Computed values

compound, case, method, remark, +2/+1 trap level above the valence band edge of amorphous La2O3 [eV]
V_O defect in the interface region of a-La2O3 on a-SiO2, "distance to interface 2 = 3.3 Å, in a-SiO2, Si coordination number 2", HISS, one site in one model; a metastable level in HSE06; a nearby site is lower; a lower state of another sort isn't counted; the same calculation in HSE06 missed its lab check, 2.08